DFT results

ordered Al0.25Ga0.75Se0.5S0.5, 2D sheet
functional: DFT (PBE)
mixing enthalpy ΔH_mix with respect to Al2SeS and Ga2SeS in the same 2D structure: 6.986 meV atom⁻¹

ordered Al0.5Ga0.5Se0.5S0.5, 2D sheet
functional: DFT (PBEsol)
remark: doubtful: it includes the strain energy of another functional's geometry
mixing enthalpy ΔH_mix with respect to Al2SeS and Ga2SeS in the same 2D structure: -16.75 meV atom⁻¹